Crystal  Case  Method  Greatest force pulling the F back [eV/Å]  Rise of the F at the greatest force [Å]  Angle of its flight from the normal (as the F comes clear) [degrees]  Kinetic energy of its lateral motion (as the F comes clear) [eV]  Kinetic energy of the slab (as the F comes clear) [eV]  Largest displacement in the slab (as the F comes clear) [Å]
F-modified (100) Si (2×1 reconstruction, starting termination of one H per dimer atom, 3.4 F-for-H substitutions per nm²)  recoil ejection of F from the surface, individual trajectory of fluorine recoiling perpendicularly outward from the very top of the slab, initial kinetic energy 6.824 eV, 1 F–Si bond to the surface, 0 K, 1.18 nm² cell  r²SCAN molecular dynamics  3.97  0.45  18  0.08  0.32  0.45